Task: estimate the r2SCAN result for Fe6NiGa (Fm-3m).
Answer: magnetic moment 2.10 μB/atom

Q: What does HSEsol give for Na3AuSe2 (R-3c)?
A: The magnetic moment is 0.00 μB/atom.

Task: estimate the PBE result for TlNi2Se3 (P-3m1).
Answer: magnetic moment 0.00 μB/atom

Task: estimate the r2SCAN result for EuYN2 (P4/nmm).
Answer: magnetic moment 1.50 μB/atom